formula & symmetry & system & method & γ$_{surf}$ [J m-2] \\
\hline
LaAg$_2$Al$_2$ & P4/nmm, #129 & (100) surface, 13.2-Å-thick slab & DFT (PBEsol) & 1.2 \\
AuPd$_2$InSn$_2$ & P$\bar{3}$m1, #164 & (10$\bar{1}$0) surface, 4.0-Å-thick slab & r2SCAN meta-GGA & 0.6 \\
MgCdZnTe$_3$ & Imm2, #44 & (010) surface, 4.5-Å-thick slab & r²SCAN+rVV10 & 0.4 \\
Ba2CaSeO6 & Fm-3m & (110) surface, 8.7 Å film & SevenNet-l3i5 (machine-learned potential) & 1.1 \\